PBEsol predicts that the (101) surface of CuAl2Se4 (I-42m) (19.1 Å film) has an electron work function of 5.8 eV.

HSE06 gives the tetragonal HfPdCu(100) surface (I4mm) (8.4 Å thin film) an electron work function of 4.1 eV.